Computed values

| Compound | Space group | Functional | Result |
|---|---|---|---|
| La2ZnO4 | Cmce | HSEsol | E_form -2.96 eV/atom |
| CuNiCr₂O₈ | C2/m | r2SCAN+U+rVV10 | V/N 11.4 A^3/atom |